Computed values

Q: What does r²SCAN give for H grain-boundary diffusion in fcc Ir along the Σ5 (310)[001] symmetric tilt boundary (remark: this method missed its lab check)?
A: The activation energy for migration of interstitial H along [001] is 0.27 eV and the activation energy for migration of interstitial H along [1-30] is 0.09 eV.

Task: estimate the GGA-PBEsol result for hydrogen interfacial diffusion at the coincidence-lattice interface of Mo(110) against Ti(0001) (heterointerface cell of 15:14 surface cells at 0.4°, Ti lattice strained to fit by 1.4% and -0.6%) (remark: the same calculation in r2SCAN missed its lab check; an idealized interface; the defect probably lies lower away from the interface; a lower structure of the clean boundary exists).
Answer: activation energy for migration of interstitial H along [-111] 0.46 eV and activation energy for migration of interstitial H along [1-12] 0.28 eV

Task: estimate the RPBE result for H diffusion along the coincidence interface between Rh (111) and the N-terminated (0001) face of WC-type TaN (near-coincidence 16:13 cell, rotated through 13.9°, TaN layer under 1.5% and 1.5% in-plane strain) (remark: the same calculation in r2SCAN missed its lab check; an idealized interface).
Answer: activation energy for migration of interstitial H along [-101] 0.30 eV and activation energy for migration of interstitial H along [1-21] 0.30 eV